DFT results

Calculations on ScGaSb2 (space group No. 62) with r2SCAN+rVV10 yield a density ρ of 5.72 g/cm³, a ΔE vs. competing phases of 217 meV atom⁻¹, a crystal binding energy relative to isolated atoms of 3.66 eV atom⁻¹ and a DOS at the Fermi level of 0.20 per eV per atom. Calculations on Mn2IrAl (space group No. 123) with r2SCAN yield a density ρ of 9.90 g/cm³, a ΔE vs. competing phases of 29 meV atom⁻¹, a crystal binding energy relative to isolated atoms of 4.82 eV atom⁻¹ and a DOS at the Fermi level of 0.37 per eV per atom. Calculations on LaMg3N3 (space group No. 7) with r2SCAN yield a density ρ of 4.31 g/cm³, a ΔE vs. competing phases of 61 meV atom⁻¹ and a crystal binding energy relative to isolated atoms of 4.38 eV atom⁻¹. With r2SCAN+rVV10, we obtain for Ga2RuO3(O2)2 (space group No. 12) a density ρ of 5.48 g/cm³, a ΔE vs. competing phases of 248 meV atom⁻¹ and a crystal binding energy relative to isolated atoms of 4.48 eV atom⁻¹. Experimentally, Ca2SnS4 (orthorhombic, Pnma) has a density of 2.9256 g/cm³ (calculated from X-ray cell). Calculations on Ca2SnS4 (space group No. 12) with r2SCAN+rVV10 yield a density ρ of 3.24 g/cm³, a ΔE vs. competing phases of 276 meV atom⁻¹ and a crystal binding energy relative to isolated atoms of 4.25 eV atom⁻¹. Calculations on Na3LuBr6 (space group No. 12) (NM calculation) with r2SCAN+rVV10 yield a density ρ of 4.07 g/cm³ and a crystal binding energy relative to isolated atoms of 3.59 eV atom⁻¹. Calculations on Cu3NiO4(O2) (space group No. 15) with r2SCAN+U yield a density ρ of 5.87 g/cm³ and a ΔE vs. competing phases of 33 meV atom⁻¹. With r2SCAN+U, we obtain for Mg4W2O9 (space group No. 15) a density ρ of 6.30 g/cm³ and a ΔE vs. competing phases of 64 meV atom⁻¹. Calculations on Cu13Si12O12 (space group No. 21) (NM calculation) with r2SCAN yield a density ρ of 4.51 g/cm³, a crystal binding energy relative to isolated atoms of 5.19 eV atom⁻¹ and a DOS at the Fermi level of 0.149 per eV per atom. With r2SCAN+U, we obtain for Fe14(BF4)3F39 (space group R3) a density ρ of 3.41 g/cm³ and a ΔE vs. competing phases of 35 meV atom⁻¹. Calculations on W2S5 (space group No. 143) with r2SCAN+rVV10 yield a density ρ of 6.60 g/cm³, a ΔE vs. competing phases of 17 meV atom⁻¹ and a crystal binding energy relative to isolated atoms of 5.37 eV atom⁻¹. With r2SCAN, we obtain for TiNi2Si2Bi (space group Pmmm) a density ρ of 7.53 g/cm³, a ΔE vs. competing phases of 204 meV atom⁻¹, a crystal binding energy relative to isolated atoms of 4.66 eV atom⁻¹ and a DOS at the Fermi level of 0.60 per eV per atom. Calculations on TaNb2C3 (space group No. 193) with r2SCAN yield a density ρ of 9.98 g/cm³, a ΔE vs. competing phases of 6 meV atom⁻¹, a crystal binding energy relative to isolated atoms of 7.94 eV atom⁻¹ and a DOS at the Fermi level of 0.21 per eV per atom. Calculations on MgB2C3 (space group No. 15) with r2SCAN yield a density ρ of 2.34 g/cm³ and a crystal binding energy relative to isolated atoms of 6.28 eV atom⁻¹. Calculations on Sc3ZrN (space group No. 11) with r2SCAN yield a density ρ of 4.14 g/cm³, a ΔE vs. competing phases of 97 meV atom⁻¹, a crystal binding energy relative to isolated atoms of 5.30 eV atom⁻¹ and a DOS at the Fermi level of 0.80 per eV per atom. Calculations on BaMgMoO5 (space group No. 2) with r2SCAN yield a density ρ of 4.48 g/cm³, a ΔE vs. competing phases of 97 meV atom⁻¹ and a crystal binding energy relative to isolated atoms of 5.66 eV atom⁻¹. Calculations on Ge3WN6 (space group No. 11) with r2SCAN yield a density ρ of 6.70 g/cm³, a ΔE vs. competing phases of 86 meV atom⁻¹ and a crystal binding energy relative to isolated atoms of 5.00 eV atom⁻¹. Calculations on Cu4O (space group No. 15) with r2SCAN yield a density ρ of 8.08 g/cm³, a ΔE vs. competing phases of 38 meV atom⁻¹, a crystal binding energy relative to isolated atoms of 3.95 eV atom⁻¹ and a DOS at the Fermi level of 0.26 per eV per atom. Calculations on In2AlN2 (space group I-4m2) with r2SCAN yield a density ρ of 6.24 g/cm³, a ΔE vs. competing phases of 242 meV atom⁻¹, a crystal binding energy relative to isolated atoms of 4.04 eV atom⁻¹ and a DOS at the Fermi level of 0.15 per eV per atom. Calculations on Ca3RuCu2 (space group No. 2) with r2SCAN yield a density ρ of 4.08 g/cm³, a ΔE vs. competing phases of 78 meV atom⁻¹, a crystal binding energy relative to isolated atoms of 3.39 eV atom⁻¹ and a DOS at the Fermi level of 0.47 per eV per atom. When PtSi (Pnma) is measured, the density is 12.4 g/cm³ (orthorhombic, 298 K). With r2SCAN, we obtain for orthorhombic platinum silicide a density ρ of 12.29 g/cm³, a ΔE vs. competing phases of -32 meV atom⁻¹, a crystal binding energy relative to isolated atoms of 5.86 eV atom⁻¹ and a DOS at the Fermi level of 0.22 per eV per atom. Calculations on V6NiGe (space group Pm-3) with r2SCAN yield a density ρ of 7.03 g/cm³, a ΔE vs. competing phases of 32 meV atom⁻¹, a crystal binding energy relative to isolated atoms of 4.82 eV atom⁻¹ and a DOS at the Fermi level of 1.00 per eV per atom. With r2SCAN+U+rVV10, we obtain for SnV2O5 (space group No. 194) a density ρ of 5.61 g/cm³, a ΔE vs. competing phases of 262 meV atom⁻¹ and a DOS at the Fermi level of 0.13 per eV per atom. Calculations on Ba4Sr2Sn3Tc3O18 (space group P-1) with HSE06 yield a density ρ of 6.66 g/cm³ and a ΔE vs. competing phases of 26 meV atom⁻¹. With r2SCAN, we obtain for ZrRuO4 (space group P21/c) a density ρ of 6.35 g/cm³, a ΔE vs. competing phases of 51 meV atom⁻¹, a crystal binding energy relative to isolated atoms of 6.31 eV atom⁻¹ and a DOS at the Fermi level of 0.23 per eV per atom. With r2SCAN, we obtain for L21 Fe2TiGa a density ρ of 7.19 g/cm³, a ΔE vs. competing phases of 103 meV atom⁻¹, a crystal binding energy relative to isolated atoms of 4.40 eV atom⁻¹ and a DOS at the Fermi level of 1.41 per eV per atom. Calculations on TiTcO4 (space group No. 1) with r2SCAN+U yield a density ρ of 5.90 g/cm³ and a ΔE vs. competing phases of 146 meV atom⁻¹. With r2SCAN+U+rVV10, we obtain for CrSnF7 (space group P21) a density ρ of 4.35 g/cm³ and a ΔE vs. competing phases of 24 meV atom⁻¹. Calculations on Cr2Sn2S5 (space group Pbcm) with r2SCAN+rVV10 yield a density ρ of 4.32 g/cm³, a ΔE vs. competing phases of 21 meV atom⁻¹ and a crystal binding energy relative to isolated atoms of 4.11 eV atom⁻¹. With r2SCAN, we obtain for CaZn2CoTe4 (space group No. 62) a density ρ of 5.12 g/cm³, a ΔE vs. competing phases of 161 meV atom⁻¹ and a crystal binding energy relative to isolated atoms of 2.99 eV atom⁻¹. With r2SCAN, we obtain for Sc2GaO4 (space group No. 14) a density ρ of 4.34 g/cm³, a ΔE vs. competing phases of 81 meV atom⁻¹ and a crystal binding energy relative to isolated atoms of 6.36 eV atom⁻¹. Experiment gives CaTiO3 (perovskite, Pnma) a density of 4020 kg/m³. Calculations on calcium titanate (space group No. 148) with r2SCAN yield a density ρ of 3.73 g/cm³ and a crystal binding energy relative to isolated atoms of 6.46 eV atom⁻¹.